Simulation summary

PBEsol on HSE06 geometries run on zinc-blende GaAs in F-43m, O on As's site next to S on As's site, charge +1, spin 1/2, about Cs symmetry, nucleus: S with 4 Ga at 2.44 to 2.50 Å, part of the defect, 2.5 Å from the atom with the most spin (remark: this charge is never the stable one) finished: C_Q(³³S) = 2.29 MHz, site spin magnetisation (Voronoi-cell integration) = 0.057 electrons